Task: estimate the r2SCAN+rVV10 result for CsRb2Cd2Cl7 (space group I4/mmm).
Answer: mean Cs Bader volume 36.0 Å3, mean Rb Bader volume 29.2 Å3, mean Cd Bader volume 15.3 Å3 and mean Cl Bader volume 31.9 Å3